Simulation summary

formula & space group & case & method & remark & total magnetization of the cell [Bohr magnetons] & largest atomic spin magnetic moment [Bohr magnetons] \\
\hline
HfGe5N8 & I-4 & neutral N vacancy (next to 3 Ge), 28-atom cell & DFT-PBE & doubtful: the moment doesn't fit the electron count, so bands are partly filled on this k-mesh & 0.533 & 0.164 \\